Crystal & Symmetry & Method & V/N [Å3/atom] \\
\hline
TiZrO4 & P-4m2 & LDA+U & 10.1 \\
CuAl2O2S2 & Imma & GGA-PBEsol & 12.9 \\